Simulation summary

According to DFT (LDA), the (001) surface of KNaZnSe2 [C2/c] (5.4 Å film) has an electron affinity of 2.50 eV. According to MACE-MPA-0+D3(BJ) (machine-learned potential), Rb4 S1 Te1 [R3̄m] has a Voigt–Reuss–Hill shear modulus of 5.92 GPa, an isotropic Young's modulus in the Voigt–Reuss–Hill (VRH) scheme of 15.71 GPa, an elastic constant C11 of 21.91 GPa, an elastic constant C12 of 11.12 GPa, an elastic constant C13 of 11.85 GPa and an elastic constant C33 of 23.70 GPa.